First-principles data

Y-Pd-Ga compound YPdGa in Pnma / r²SCAN / atomic volume 19.6 Å³/atom
NiGeO2 in P2_1 / r2SCAN+U / atomic volume 15.5 Å³/atom
titanium carbide Ti3C in Immm / r2SCAN+DMFT at 600 K with a fixed double counting, paramagnetic / energy gap from paramagnetic DMFT 0.0 eV / DMFT mass enhancement 1/Z 1.16 / DMFT electronic specific heat coefficient per formula unit 9.6 mJ/(mol K²) / maximum instantaneous local moment along a single axis (DMFT) 1.58 μ_B / maximum persistent local magnetic moment along one axis in the paramagnetic state (DMFT) 0.11 μ_B
La-Ni-Rh compound La4NiRh3 in Pmm2 / r²SCAN / shear modulus 19 GPa / Young's modulus 51 GPa
α-Sr2V2O7 / r2SCAN+U / magnetization M 0.00 μ_B/atom
hexagonal Li2O2 in P63/mmc / r²SCAN / shear modulus 58 GPa / Young's modulus 140 GPa
copper magnesium indium selenide CuMg2InSe4 in I-42m / r²SCAN / formation energy per atom -1.00 eV per atom
Ti-V-Pd compound Ti2VPd in Fm-3m / r²SCAN / formation energy per atom -0.26 eV per atom
strontium bismuth iridium oxide Sr2BiIrO6 in R-3 / r²SCAN / D_calc 7.81 g/cc / E_hull (compound itself excluded from the hull) 52 meV/atom / cohesive energy Ec 4.90 eV per atom
VSbO5 in C2/c / r2SCAN+U / magnetization M 0.00 μ_B/atom
Ti2SnN in P63/mmc / r²SCAN / bulk modulus 140 GPa
cesium yttrium fluoride Cs3YF6 in I4/mmm / HSE06 / theoretical energy band gap 7.31 eV
Nd-Th compound NdTh5 in P4/mmm / r²SCAN / atomic volume 32.5 Å³/atom
RaSbO2I in Cmcm / r2SCAN+rVV10 / bulk modulus 40 GPa
Zr-Co-In compound Zr2Co2In in P4/mbm, (100) surface plane / r²SCAN / γ_surf 1.94 J/m^2
Hf2Co in Fd-3m / LDA / D_calc 13.65 g/cc / E_hull (compound itself excluded from the hull) 37 meV/atom / density of states at the Fermi level 0.88 per eV per atom
Mo3Ni3C in Fd-3m / r²SCAN / D_calc 9.53 g/cc / E_hull (compound itself excluded from the hull) 45 meV/atom / cohesive energy Ec 5.54 eV per atom / density of states at the Fermi level 1.10 per eV per atom
gadolinium copper oxide Gd3CuO6 in P-1 / r2SCAN+U / D_calc 7.84 g/cc / E_hull (compound itself excluded from the hull) 27 meV/atom
Cd4ZnS5 in I-4 / r2SCAN+rVV10 / D_calc 4.72 g/cc / E_hull (compound itself excluded from the hull) 6 meV/atom / cohesive energy Ec 3.06 eV per atom
Ca-Pd compound CaPd5 in P6/mmm / r²SCAN / formation energy per atom -0.37 eV per atom
TiFeGe in P-62m / r²SCAN / atomic volume 14.1 Å³/atom
Mn-Ir compound Mn3Ir in P6_3/mmc / r²SCAN / D_calc 10.49 g/cc / E_hull (compound itself excluded from the hull) 28 meV/atom / cohesive energy Ec 4.54 eV per atom / density of states at the Fermi level 0.51 per eV per atom [experiment: Mn3Ir (L12 (AuCu3 type), Pm-3m): density 11070 kg/m³]
mercury cadmium zinc selenide Hg2Cd2ZnSe5 in C2 / r2SCAN+rVV10 / magnetization M 0.00 μ_B/atom
Mg2CdZn2Te5 in I-4m2 / r2SCAN+rVV10 / shear modulus 17 GPa / Young's modulus 44 GPa